Computed values

According to optB88-vdW on rev-vdW-DF2 geometries, an ordered monolayer of the carboxylic acid C3H6O2 (R-COOH → RCOO* + ½ H2, R = ethyl) on (110) face of bare tungsten (packing density 3.54 molecules/nm², 1 per supercell) (remark: this kind of calculation missed its lab check; such changes were mostly too negative; noisy by about 0.05 eV; a carboxylate has bent over, and binds through its carbon too) has a change in work function on coating of -1.30 eV. According to optB88-vdW on rev-vdW-DF2 geometries, an ordered monolayer of the amine C10H6F17N (R-NH2 → RNH2*, R = 1H,1H,2H,2H-perfluorodecyl) on bare (001) surface of the monoclinic polymorph of HfO2 (packing density 3.79 molecules/nm², 1 per supercell) (remark: this kind of calculation missed its lab check; such changes were mostly too negative) has a change in work function on coating (the step in the vacuum level, with no band bending) of -1.54 eV. According to optB88-vdW on rev-vdW-DF2 geometries, an ordered monolayer of the phosphonic acid C11H25O3P (R-PO(OH)2 → RPO3H* + ½ H2, R = undecyl) on bare Cu(100) (3.94 molecules per nm², 1 per cell) (remark: this kind of calculation missed its lab check; such changes were mostly too negative; noisy by about 0.05 eV) has a change in work function on coating of -1.34 eV. According to BEEF-vdW on rev-vdW-DF2 geometries, an ordered monolayer of the thiol C11H24S (R-SH → RS* + H*, R = undecyl, H* on a surface anion) on pristine (0001) face of the α polymorph of Al2O3 (packing density 5.11 molecules/nm², 1 per supercell) (remark: this kind of calculation missed its lab check; such changes were mostly too negative) has a change in work function on coating (the step in the vacuum level, with no band bending) of 0.63 eV. At the optB88-vdW on rev-vdW-DF2 geometries level, an ordered monolayer of the sulfonic acid C12H26O3S (R-SO3H → RSO3* + H*, R = dodecyl, H* on a surface anion) on bare anatase TiO2(101) (5.17 molecules per nm², 2 per cell) (remark: this kind of calculation missed its lab check; such changes were mostly too negative) shows a change in work function on coating (the step in the vacuum level, with no band bending) of -0.88 eV. According to r2SCAN+rVV10 on rev-vdW-DF2 geometries, an ordered monolayer of the carboxylic acid C3H6O2 (R-COOH → RCOO* + ½ H2, R = ethyl) on bare Co(0001) (4.76 molecules per nm², 1 per cell) (remark: this kind of calculation missed its lab check; such changes were mostly too negative) has a change in work function on coating of -1.63 eV. At the optB88-vdW on rev-vdW-DF2 geometries level, an ordered monolayer of the carboxylic acid C13H10O2 (R-COOH → RCOO* + ½ H2, R = biphenyl-4-yl) on bare Ru(0001) (3.17 molecules per nm², 1 per cell) (remark: this kind of calculation missed its lab check; such changes were mostly too negative; noisy by about 0.05 eV) shows a change in work function on coating of -1.46 eV. According to rev-vdW-DF2, an ordered monolayer of the alkyne C14H26 (R-C≡CH → RCC* + ½ H2, R = dodecyl) on (110) face of bare molybdenum (packing density 4.09 molecules/nm², 2 per supercell) (remark: this kind of calculation missed its lab check; such changes were mostly too negative) has a change in work function on coating of -0.86 eV. According to BEEF-vdW on rev-vdW-DF2 geometries, an ordered monolayer of the thiol C11H24OS (R-SH → RS* + H*, R = 11-hydroxyundecyl, H* on a surface anion) on pristine Cu2O(111) (packing density 4.84 molecules/nm², 3 per supercell) (remark: this kind of calculation missed its lab check; such changes were mostly too negative; a non-stoichiometric surface may be more stable; the molecules pull a cation off the surface, and may etch it) has a change in work function on coating (the step in the vacuum level, with no band bending) of -0.47 eV.